First-principles data

When Ag2AlBS4 [I-4] is calculated with DFT (r2SCAN), the shear elastic modulus is 23 GPa and the E is 64 GPa.
We ran PBEsol+DMFT at 600 K with a fixed double counting on Mn2Fe3 [C2/c] and found that its relative DMFT spectral weight of the magnetic ions at the poorer gap edge (taken as 0 for no gap or a gap set by a wide band) is 0.00 % and its mean persistent Mn moment (DMFT) is 3.21 Bohr magnetons.